Computed values

transition-state theory on rev-vdW-DF2//r2SCAN+rVV10 run on a-Si3N4 with 4.3 NH2/nm² and 4.3 NH/nm², reaction N-H* + MoCl5 → N-MoCl4* + HCl at a full inhibitor layer of acetylacetone (enol) (bound by Hacac + NH2* → C5H7O2* + NH3; 3.4 per nm²), less one molecule per cell,, 1.16 nm² periodic slab, gas held at 10 Pa (remark: not checked against measurements; from a constrained structure, not a true saddle; its edge-sharing tetrahedra may be unusually reactive; one patch of a glass that a learned potential made; the slab has a lower form; the true top may be higher; with estimated vibrations) finished: log₁₀ of the net reaction rate per surface site (s⁻¹) at 250 °C, side reactions ignored = -6.5, log₁₀ of the net reaction rate per surface site (s⁻¹) at 400 °C, side reactions ignored = -5.5, log₁₀ of the net reaction rate per surface site (s⁻¹) at 550 °C, side reactions ignored = -4.9